{"formula": "gas-phase dissociative electron attachment e⁻ + Hf(CF3)(OMe)3 → Hf(CF3)(OMe)2⁻ + OCH3", "xc": "ωB97M-V//ωB97X-D3(BJ)", "remark": "not checked against measurements", "thermochemical threshold energy at 0 K [eV]": 4.64}
{"formula": "dissociative electron ionisation of an isolated RuOI2 molecule giving neutral RuOI, I⁺ and 2 outgoing electrons", "xc": "CCSD(T)//ωB97X-D3(BJ)", "remark": "not checked against measurements; some of this molecule's thresholds have a large triples correction; includes a large, rough spin-orbit shift; a ground state's spin is unsure", "thermochemical threshold energy at 0 K [eV]": 12.86}